First-principles data

HSE06 (relaxed in HSE06) predicts that O vacancy in a-InGaZnO₄ (quench rate 270 K/ps) (sample mean) (remark: a learned potential made the glass; not checked against measurements; the RPA puts such levels lower in energy) has a (+2/0) charge transition level below the conduction band minimum, between the most stable site of each charge state of -0.08 eV.